Simulation summary

When Sn6SiGe [P-4m2] (2 + 2 superlattice) is calculated with PBEsol, the volume is 31.2 Å³/atom.